Calculated properties

- zinc blende AlAs [F4̄3m], (110) surface plane, film 14.1 angstroms in thickness: RPBE ionization potential (IP) 5.3 eV; vs experiment: AlAs (F-43m): ionisation energy = 6 eV
- pyrite-type ZnSe₂, (110) surface plane, film 6.6 angstroms in thickness: HSE06@PBE ionization potential (IP) 5.6 eV
- Al₄GaSb₅ [R3m], (112̄0) surface plane, film 8.7 angstroms in thickness: r2SCAN meta-GGA ionization potential (IP) 5.0 eV
- InCr2FeO4Cl4, sheet: r2SCAN meta-GGA (remark: not the ground state; doubtful) ionization potential (IP) 6.3 eV